- Bi2TiScO6 [Amm2, orthorhombic]: PBEsol ΔEf -2.25 eV/atom
- Ge3Pb5O8 [Imm2, orthorhombic]: PBEsol ΔEf -1.16 eV/atom
- Mg7Ni8Al3 [C2/m]: PBE ΔEf -0.30 eV/atom
- LiPt2Ge [Fm-3m]: rev-vdW-DF2 ΔEf -0.47 eV/atom
- MgCdZn2Se4 [Pm, monoclinic]: PBEsol ΔEf -0.71 eV/atom
- LaAlNb2O8 [Cm, monoclinic]: PBEsol (remark: doubtful: it includes the strain energy of another functional's geometry) ΔEf -2.86 eV/atom
- CdHgAsI [P3m1, trigonal]: LDA (remark: doubtful: it includes the strain energy of another functional's geometry) ΔEf -0.25 eV/atom
- NbZrGeO6 [P3m1, trigonal]: PBE ΔEf -2.31 eV/atom
- NdCoCu4In [Pnma, orthorhombic]: PBE ΔEf -0.14 eV/atom
- TiNbCrN3 [P3m1, trigonal]: PBEsol ΔEf -1.24 eV/atom
- SnSiO4 [F-43m, cubic]: PBE ΔEf -1.93 eV/atom
- AgSbCl4 [P3m1]: PBE+D3(BJ) ΔEf -0.65 eV/atom
- PtSSe [P6_3mc, hexagonal]: PBE+D3(BJ) ΔEf 0.06 eV/atom
- TaMoCo4 [F-43m, cubic]: LDA (remark: doubtful: it includes the strain energy of another functional's geometry) ΔEf -0.17 eV/atom
- Ga4TeSe2S [P3m1]: r2SCAN+D3(BJ) (remark: doubtful: it includes the strain energy of another functional's geometry) ΔEf -0.62 eV/atom
- cubic CsMnF3 [Pm-3m, cubic]: PBEsol (remark: not the ground state; doubtful) ΔEf -2.52 eV/atom